{"formula": "monoclinic HfO2", "case": "S(O)–F(O) complex, charge 0, spin 1/2, on the O site with 3 Hf at a mean 2.08 Å and the O site with 3 Hf at a mean 2.08 Å, about C1 symmetry, nucleus: S with 4 Hf at 2.40 to 3.03 Å, 1 F at 2.63 Å and 2 O at 2.73 to 2.75 Å, part of the defect, 2.4 Å from the atom with the most spin", "xc": "r²SCAN on HSE06 geometries", "remark": "this charge is never the stable one", "quadrupole coupling eQVzz/h of ³³S [MHz]": -6.92, "net spin on the atom (in its Voronoi cell) [electrons]": 0.018}